DFT results

- MgO (Fm-3m), B on Mg's site next to Ti on Mg's site, charge -1, spin 1, about Cs symmetry, nucleus: B with 1 O at 1.35 Å, 1 Ti at 2.17 Å and 2 Mg at 2.51 Å, part of the defect, 2.17 Å from the atom with the most spin: PBEsol on HSE06 geometries (remark: the sign means little, as η is near 1) boron-11 quadrupole coupling constant (QCC) -2.56 MHz